Calculated properties

We ran DFT-PBEsol on SnGeSi2O8 [Imm2] and found that its average distance from Sn to its 6 nearest neighbors is 2.008 Å. When BaSrTiSnO6 [Pmmm] is calculated with DFT-PBEsol, the average distance from Sn to its 6 nearest neighbors is 2.046 Å. When HfZrSn2O8 [P-1] is calculated with DFT-PBEsol, the average distance from Sn to its 6 nearest neighbors is 2.072 Å. We ran DFT-PBEsol on HfSnO4 [P21/c] and found that its average distance from Sn to its 6 nearest neighbors is 2.072 Å.